Within PBEsol+D3(BJ), ordered SrLuCuSe$_{1.5}$S$_{1.5}$ (Cm) (-1.5% uniaxial strain along [010]) is found to have a calculated E$_{g}$ (direct) of 1.175 eV.
Within CHGNet 0.3.0 (machine-learned potential), Ga4BAs5 (I-4m2) (+2% uniaxial strain along [100]) (remark: without LO-TO splitting) is found to have a maximum zone-center phonon frequency (no LO-TO splitting) of 341 1/cm.